Calculated properties

r²SCAN+rVV10 gives the cesium yttrium manganese selenide CsYMnSe3 in Cmcm a mean atoms-in-molecules (AIM) charge on Cs of 0.81 e, a mean atoms-in-molecules (AIM) charge on Y of 1.96 e, a mean atoms-in-molecules (AIM) charge on Mn of 1.03 e and a mean atoms-in-molecules (AIM) charge on Se of -1.26 e.
r²SCAN+U gives the sodium lithium manganese chloride NaLiMnCl4 in Imma a mean atoms-in-molecules (AIM) charge on Na of 0.87 e, a mean atoms-in-molecules (AIM) charge on Li of 0.91 e, a mean atoms-in-molecules (AIM) charge on Mn of 1.46 e and a mean atoms-in-molecules (AIM) charge on Cl of -0.81 e.
r²SCAN+rVV10 gives Zn(OTf)2 (ZnC2S2O6F6) in R-3 a mean atoms-in-molecules (AIM) charge on Zn of 1.51 e, a mean atoms-in-molecules (AIM) charge on C of 1.90 e, a mean atoms-in-molecules (AIM) charge on S of 3.45 e, a mean atoms-in-molecules (AIM) charge on O of -1.38 e and a mean atoms-in-molecules (AIM) charge on F of -0.66 e.
r2SCAN predicts that Sr2PtGa3 in Fmmm has a mean atoms-in-molecules (AIM) charge on Sr of 1.40 e, a mean atoms-in-molecules (AIM) charge on Pt of -1.47 e and a mean atoms-in-molecules (AIM) charge on Ga of -0.44 e.
r²SCAN+rVV10 predicts that C15H18N2O3 in P-1 has a mean atoms-in-molecules (AIM) charge on C of 0.22 e, a mean atoms-in-molecules (AIM) charge on H of 0.08 e, a mean atoms-in-molecules (AIM) charge on O of -0.99 e and a mean atoms-in-molecules (AIM) charge on N of -0.83 e.
r2SCAN predicts that Y2Pt3Al5 intermetallic in Cmc21 has a mean atoms-in-molecules (AIM) charge on Y of 1.68 e, a mean atoms-in-molecules (AIM) charge on Pt of -3.62 e and a mean atoms-in-molecules (AIM) charge on Al of 1.50 e.
r2SCAN predicts that Cr1 Na1 O8 Se2 in C2/m has a mean atoms-in-molecules (AIM) charge on Na of 0.91 e, a mean atoms-in-molecules (AIM) charge on Cr of 1.96 e, a mean atoms-in-molecules (AIM) charge on Se of 2.99 e and a mean atoms-in-molecules (AIM) charge on O of -1.11 e.
r2SCAN gives Li3Ag4Zn2 intermetallic in P-3m1 a mean atoms-in-molecules (AIM) charge on Li of 0.85 e, a mean atoms-in-molecules (AIM) charge on Ag of -0.64 e and a mean atoms-in-molecules (AIM) charge on Zn of -0.01 e.
r²SCAN+rVV10 predicts that Ag1 Br1 Cl6 Rb2 in I4/mmm has a mean atoms-in-molecules (AIM) charge on Rb of 0.90 e, a mean atoms-in-molecules (AIM) charge on Ag of 0.75 e, a mean atoms-in-molecules (AIM) charge on Br of 0.52 e and a mean atoms-in-molecules (AIM) charge on Cl of -0.51 e.
r2SCAN predicts that the hafnium zirconium nitride Hf3ZrN in Cm has a mean atoms-in-molecules (AIM) charge on Hf of 0.51 e, a mean atoms-in-molecules (AIM) charge on Zr of 0.44 e and a mean atoms-in-molecules (AIM) charge on N of -1.98 e.
r²SCAN+rVV10 gives Rb4PbBr6 in R-3c a mean atoms-in-molecules (AIM) charge on Rb of 0.85 e, a mean atoms-in-molecules (AIM) charge on Pb of 1.14 e and a mean atoms-in-molecules (AIM) charge on Br of -0.76 e.
r²SCAN+U+rVV10 predicts that the lithium vanadium iodide LiV3I8 in R-3m has a mean atoms-in-molecules (AIM) charge on Li of 0.90 e, a mean atoms-in-molecules (AIM) charge on V of 1.29 e and a mean atoms-in-molecules (AIM) charge on I of -0.60 e.
r²SCAN+rVV10 predicts that C22H34Co2N2O20 in P-1 has a mean atoms-in-molecules (AIM) charge on N of -1.14 e, a mean atoms-in-molecules (AIM) charge on H of 0.40 e, a mean atoms-in-molecules (AIM) charge on Co of 1.43 e, a mean atoms-in-molecules (AIM) charge on C of 0.51 e and a mean atoms-in-molecules (AIM) charge on O of -1.27 e.
r2SCAN predicts that Ag7Zn5 intermetallic in C2/m has a mean atoms-in-molecules (AIM) charge on Ag of -0.16 e and a mean atoms-in-molecules (AIM) charge on Zn of 0.22 e.
r2SCAN predicts that Co2NiSi2 in Pmma has a mean atoms-in-molecules (AIM) charge on Co of -0.42 e, a mean atoms-in-molecules (AIM) charge on Ni of -0.14 e and a mean atoms-in-molecules (AIM) charge on Si of 0.50 e.
r2SCAN gives Li2ZnGeO4 in Pc a mean atoms-in-molecules (AIM) charge on Li of 0.90 e, a mean atoms-in-molecules (AIM) charge on Zn of 1.30 e, a mean atoms-in-molecules (AIM) charge on Ge of 2.42 e and a mean atoms-in-molecules (AIM) charge on O of -1.38 e.
r2SCAN gives the scandium tantalum germanide ScTaGe in P4/nmm a mean atoms-in-molecules (AIM) charge on Sc of 1.51 e, a mean atoms-in-molecules (AIM) charge on Ta of 0.33 e and a mean atoms-in-molecules (AIM) charge on Ge of -1.84 e.
r2SCAN predicts that the niobium gallium arsenide Nb5GaAs2 in I4/mcm has a mean atoms-in-molecules (AIM) charge on Nb of 0.72 e, a mean atoms-in-molecules (AIM) charge on Ga of -0.89 e and a mean atoms-in-molecules (AIM) charge on As of -1.36 e.
r²SCAN+rVV10 predicts that PtS2 in R-3m has a mean atoms-in-molecules (AIM) charge on Pt of 0.54 e and a mean atoms-in-molecules (AIM) charge on S of -0.27 e.
r²SCAN+rVV10 predicts that KGeAs in P63mc has a mean atoms-in-molecules (AIM) charge on K of 0.74 e, a mean atoms-in-molecules (AIM) charge on Ge of 0.03 e and a mean atoms-in-molecules (AIM) charge on As of -0.77 e.
r²SCAN+rVV10 predicts that Sr4GaAs4 in P42/nmc has a mean atoms-in-molecules (AIM) charge on Sr of 1.42 e, a mean atoms-in-molecules (AIM) charge on Ga of 0.44 e and a mean atoms-in-molecules (AIM) charge on As of -1.53 e.
r2SCAN predicts that the thallium gadolinium molybdenum oxide TlGdMo2O8 in P-3m1 has a mean atoms-in-molecules (AIM) charge on Tl of 0.87 e, a mean atoms-in-molecules (AIM) charge on Gd of 2.28 e, a mean atoms-in-molecules (AIM) charge on Mo of 2.73 e and a mean atoms-in-molecules (AIM) charge on O of -1.08 e.
r2SCAN gives the strontium manganese germanide SrMn6Ge6 in Cmmm a mean atoms-in-molecules (AIM) charge on Sr of 1.28 e, a mean atoms-in-molecules (AIM) charge on Mn of 0.48 e and a mean atoms-in-molecules (AIM) charge on Ge of -0.69 e.
r2SCAN predicts that TbRhIn5 intermetallic in P4/mmm has a mean atoms-in-molecules (AIM) charge on Tb of 1.35 e, a mean atoms-in-molecules (AIM) charge on Rh of -0.99 e and a mean atoms-in-molecules (AIM) charge on In of -0.07 e.
r2SCAN predicts that LiMgPS4 in I-4 has a mean atoms-in-molecules (AIM) charge on Li of 0.89 e, a mean atoms-in-molecules (AIM) charge on Mg of 1.68 e, a mean atoms-in-molecules (AIM) charge on P of 1.61 e and a mean atoms-in-molecules (AIM) charge on S of -1.05 e.
r2SCAN predicts that YAu2Sn2 intermetallic in P21/m has a mean atoms-in-molecules (AIM) charge on Y of 1.77 e, a mean atoms-in-molecules (AIM) charge on Au of -1.08 e and a mean atoms-in-molecules (AIM) charge on Sn of 0.20 e.
r2SCAN gives the hafnium iron silicide HfFeSi2 in Immm a mean atoms-in-molecules (AIM) charge on Hf of 1.50 e, a mean atoms-in-molecules (AIM) charge on Fe of -0.29 e and a mean atoms-in-molecules (AIM) charge on Si of -0.61 e.
r2SCAN predicts that La2Cu3ZnAl4 intermetallic in P-4m2 has a mean atoms-in-molecules (AIM) charge on La of 1.46 e, a mean atoms-in-molecules (AIM) charge on Cu of -1.75 e, a mean atoms-in-molecules (AIM) charge on Zn of -1.08 e and a mean atoms-in-molecules (AIM) charge on Al of 0.85 e.
r2SCAN predicts that the barium samarium ruthenium oxide Ba3SmRu2O9 in P63/mmc has a mean atoms-in-molecules (AIM) charge on Ba of 1.61 e, a mean atoms-in-molecules (AIM) charge on Sm of 2.15 e, a mean atoms-in-molecules (AIM) charge on Ru of 1.94 e and a mean atoms-in-molecules (AIM) charge on O of -1.21 e.
r2SCAN gives MgZn6Ga12 intermetallic in R-3 a mean atoms-in-molecules (AIM) charge on Mg of 1.55 e, a mean atoms-in-molecules (AIM) charge on Zn of 0.01 e and a mean atoms-in-molecules (AIM) charge on Ga of -0.13 e.
r2SCAN predicts that the barium gold arsenide BaAu4As3 in P4/mmm has a mean atoms-in-molecules (AIM) charge on Ba of 1.35 e, a mean atoms-in-molecules (AIM) charge on Au of -0.27 e and a mean atoms-in-molecules (AIM) charge on As of -0.09 e.
r2SCAN gives La2NiRh in Amm2 a mean atoms-in-molecules (AIM) charge on La of 1.22 e, a mean atoms-in-molecules (AIM) charge on Ni of -1.05 e and a mean atoms-in-molecules (AIM) charge on Rh of -1.40 e.